DFT results

When LaMn2Si2N (Cmmm) (uniaxial strain ∥ [100]: -0.5%) is calculated with PBEsol+DMFT, the largest lasting moment of a d shell in the paramagnet is 1.975 μB and the largest instantaneous moment of a d shell is 2.586 μB. We ran MACE-MPA-0 (machine-learned potential) on MoFe4Au (F-43m) (remark: without LO-TO splitting) and found that its top optical phonon is 251 cm-1.